Computed values

According to r2SCAN+rVV10, MoF6 on clean GaAs(110) (coverage 0.74 per nm², intact) has a net Bader charge on the adsorbate of -0.70 e and a vacuum level shift on adsorption of 0.47 eV.
According to DD-PBE0 on HSE06 geometries, Au on Si's site next to Bi on Si's site in diamond cubic Si (Fd-3m) (charge -1, spin 1/2, about C1 symmetry, nucleus: Si with 3 Si at 2.32 Å and 1 Au at 2.35 Å, 4.13 Å from the atom with the most spin) has a net spin on the atom (in its Voronoi cell) of 0.016 electrons.
At the LAK on r2SCAN+rVV10 geometries level, hexagonal 2H-MoS2 (P63/mmc) with S sites 1.56% occupied by As (5.8×10²⁰ dopants/cm³) (bulk layered crystal, periodic array of neutral dopants, at the undoped r2SCAN+rVV10 lattice, no spin-orbit coupling) (remark: not checked against measurements) shows a dopant scattering potential for holes (rms matrix element times cell volume, between states 0.57 Å⁻¹ apart and 0.48 eV from the band edge) of 59 eV Å³.
At the r²SCAN level, an O atom (bonded to 3 Zn; 3.43 Å from the defect) at interstitial H (charge -1; as a hydroxyl; nearest metals Zn at 2.3 Å, Zn at 2.4 Å, Zn at 2.4 Å, Zn at 2.7 Å and Ga at 2.9 Å) in a-GaZnO (Ga:Zn = 1:2) (remark: such values missed their lab check; a learned potential made the glass; it may ionize in a larger cell; metals trap two of the electrons, and in HSE06 such forms are almost never as stable as charge +1; includes a lasting rearrangement of the glass) shows a quadrupole coupling C_Q of ¹⁷O of 5.13 MHz and a field-gradient asymmetry η of 0.73.
According to transition-state theory on r2SCAN+rVV10, the reaction C=C + NH3 → C(NH2)-CH of one molecule with one C=C bond in hydrogenated amorphous carbon (a-C:H) with 36% H (modelled as C96H54) (at one 1.35 Å bond picked for a low transition state and for a low product, with the attacked C bonded to 1 H and 2 C, and the double bond's other C to 1 H and 2 C at angles of 118° and 126° to the bond) (remark: not checked against measurements; the glass is a bond-switching model; may be several orders of magnitude too high; no tunnelling or back reaction) has a log10 of the rate constant in s⁻¹ (once the molecule is beside the bond, 25 °C) of -22.5 and a log10 of the rate per bond in s⁻¹ (in equilibrium with the gas at 1 bar, 25 °C) of -22.6.
At the r2SCAN+rVV10 level, the etch step (*Ge)2(*GeBr)GeBr + F(g) → (*Ge)2GeBrF + *GeBr• (F• breaking the Ge-Ge dimer bond) on germanium (100)-(2×1) with a single bromine on each dimer atom (1.28 nm² cell) (remark: its electronic state is in doubt; the saddle covers only a later part of the step) shows a Ge-F distance at the transition state (a bond that the reaction forms) of 1.78 Å, a Ge-Ge distance at the transition state (a bond that the reaction breaks) of 2.80 Å and a lower bound on the transition state's imaginary frequency of 65 cm-1.
According to PBEsol ΔSCF on r2SCAN+rVV10 geometries, a Mo atom (bonded to O and 4 Cl, and to 2 Si and Ti of the surface) of intact adsorbed MoOCl4 on bare C54-TiSi2(001) (coverage 0.64 per nm²) (remark: its lab check passed, but had no case like this; the thin slab distorts; the surface is metastable, as it has a lower form; partly dissociated, with a bond stretched by over 18%; its calibration, in a metal, may not carry over; at best metastable, as a reacted form is lower; about the mean of a spin-split line; less sure for a transition metal in a compound) has a core-level Mo 3d5/2 binding energy (from the Fermi level, calibrated to one measured line) of 228.38 eV.
According to r²SCAN, a free-standing 3.11 nm thick (111) film of Ir (Fm-3m) (14 atomic layers, with 7.8 F atoms/nm² adsorbed in an ordered layer on the top face) (remark: this method missed its lab check on elements' work functions) has a work function (mean of the top and bottom faces) of 6.56 eV.
According to PBE0-D3(BJ)//ωB97X-D3(BJ), the complex of TaH3Cl2 with SiH3CH3 formed when TaH2(CH3)Cl2 and SiH4 exchange ligands in the gas phase (singlet) (remark: not checked against measurements) has an enthalpy at 298 K relative to the separated reactants of -43.7 kJ/mol.
According to rev-vdW-DF2, a heterobilayer of PtSSe over SnS2, stacked AbC AcB, with atomic planes Se, Pt, S from the bottom up in the upper layer (sites lettered from the bottom, anions in capitals, strained to a common lattice) (remark: not checked against measurements; sensitive to the choice of valence shells) has an interlayer spacing between the facing atomic planes of 2.980 Å.
According to B2GP-PLYP-D3(BJ)//ωB97X-D3(BJ), the gas-phase dissociative ionization e⁻ + MoF5(hmds) → MoF4(hmds)⁺ + F + 2 e⁻ (hmds: bis(trimethylsilyl)amido) (remark: not checked against measurements) has a thermochemical threshold energy at 0 K of 10.76 eV.
According to PBEsol on HSE06 geometries, Hf on Si's site next to N on O's site in alpha-quartz SiO2 (P3221) (charge +2, spin 1/2, about C1 symmetry, nucleus: Hf with 5 O at 1.87 to 2.47 Å and 1 N at 2.15 Å, part of the defect, 2.15 Å from the atom with the most spin) has a net spin on the atom (in its Voronoi cell) of 0.010 electrons.
At the HSE06 level, the (W_Hf–Sc_Hf) defect complex in monoclinic HfO2 (P21/c) (charge -1, spin 1, about C1 symmetry, nucleus: Sc with 7 O at 2.07 to 2.35 Å, part of the defect, 3.25 Å from the atom with the most spin) shows a net spin on the atom (in its Voronoi cell) of 0.003 electrons, a net s spin on the atom (in its PAW sphere) of 0.001 electrons and a net d spin on the atom (in its PAW sphere) of 0.002 electrons.
At the r2SCAN with half a core hole level, an O atom (neighbours Ga at 1.80 Å (which has 4 O), Ga at 1.82 Å (4 O), Zn at 1.96 Å (4 O)) in a-GaZnO (Ga:Zn = 1:5) (defect-free, quenched sample 1, 1 eV broadening, energy scale calibrated to ZnO's measured peak) (remark: not checked against measurements; a learned potential made the glass) shows a peak cross-section of the O K-edge absorption (1st of 2 peaks) of 1.02 Mb and a peak cross-section of the O K-edge absorption (2nd of 2 peaks) of 1.58 Mb.
According to r²SCAN, Ta_Ga in CuAu-I ordered GaInAs2 (P-4m2) (net spin 0 μB at charge +2 and 1 μB at charge +1) has a mass-weighted displacement ΔQ between the charge states (+2/+1) of 1.42 amu^½ Å and a largest displacement of an atom between the charge states (+2/+1) of 0.04 Å.
According to TASK on r2SCAN+rVV10 geometries, (0001)-oriented wurtzite Al0.67Sc0.33N between short-circuited titanium-terminated TiN(111) electrodes (8 cation planes thick, ordered alloy with zigzag chains of the rarer cation, rock-salt TiN strained to fit the film, abrupt single-domain model, with 1/3 H added for each outermost cation at its top interface, polarized toward the top interface) (remark: not checked against measurements; the electrode is strained by up to 5.6%) has a shift of the top interface's electron barrier from the stoichiometric interface's of -0.35 eV.
According to DD-r2SCAN, Au_Ti in rutile TiO2 (P42/mnm) (net spin 0 μB at charge +1 and 1 μB at charge 0) (remark: one charge is never the lowest (negative U); depends on the cell's size; a lower state was found; from an extrapolated curve; such barriers missed their lab check, and real ones can be far lower) has a classical capture barrier from the configuration-coordinate curves (electron capture at charge +1) of 0.13 eV.
According to HSE06, a Si dangling bond backed by two Si and one O, with the dangling-bond Si swapped for Sb, near the HfO2 interface on Si(001) (0.6 Å into the Si from interface 2, the lower (001) face of Si against HfO2) (remark: one site in one model; one charge is only metastable; this method missed its lab check) has a transition level above valence band of Si (0/-1) of 1.26 eV and a transition level above valence band of Si (0/-2) of 1.18 eV.
According to ωB97M-V//ωB97X-D3(BJ), the gas-phase dissociative ionization e⁻ + AsMe2(OtBu) → AsMe(OtBu)⁺ + CH3 + 2 e⁻ (remark: not checked against measurements) has a thermochemical threshold energy at 0 K of 9.67 eV.
According to HSE06 ΔSCF on r2SCAN+rVV10 geometries, a Cl atom (bonded to Ga of the surface; accepting an H bond from O) of reacted SiMe3Cl (split into C3H10OSi (with OH from the slab, with no bond to the surface) and Cl (on Ga)) on GaN(10-10), with one OH on each top Ga and one H on each top N (coverage 1.01 per nm²) (remark: its lab check passed, but had no case like this; other products may be lower) has a core-level Cl 2p3/2 binding energy (from the vacuum level of the adsorbate-free surface, calibrated to one measured line) of 203.94 eV.
At the rev-vdW-DF2 level, F absorbed interstitially just under the Si-terminated TaSi2(10-12) surface (the most weakly bound atom of an adsorbed layer of 4.9 F atoms/nm² (5 per cell), with the others left on the surface, most stable site 2.15 to 4.3 Å deep) (remark: this method missed its lab check on pure metals; a host atom moved far off its site) shows an energy relative to F on the surface of 3.63 eV.
At the r²SCAN level, a Zn atom (bonded to 4 O; 2.38 Å from the defect) at interstitial H (charge -1; as a hydroxyl; nearest metals Zn at 2.4 Å, Zn at 2.5 Å, In at 2.9 Å, Zn at 3.0 Å and In at 3.1 Å) in a-InZnO (In:Zn = 1:2) (remark: such values missed their lab check; a learned potential made the glass; it may ionize in a larger cell; metals trap two of the electrons, and in HSE06 such forms are almost never as stable as charge +1; includes a lasting rearrangement of the glass; the sign means little, as η is near 1) shows a quadrupole coupling C_Q of ⁶⁷Zn of 18.8 MHz and a field-gradient asymmetry η of 0.93.
At the GGA-PBEsol level, perovskite SrZrO3 with 1 Zr replaced by Zn and 2 Sr by La in a supercell of 8 formula units (lowest arrangement found, stress-free, space group P1, pseudocubic axes a ≤ b ≤ c) (remark: the same calculation in PBEsol on the r2SCAN+rVV10 structure missed its lab check) shows an optical permittivity along a of 4.71, an optical permittivity along b of 4.78 and an optical permittivity along c of 4.76.
At the HSE06//r2SCAN+rVV10 level, initially unpassivated 4H-SiC(11-20) with 3.7 nm⁻² adsorbed Cl (1.07 nm² cell) (remark: r2SCAN+rVV10 missed its lab check on level shifts) shows a highest occupied level of the slab's upper half (relative to vacuum) of -6.56 eV and a lowest unoccupied level of the slab's upper half (relative to vacuum) of -4.99 eV.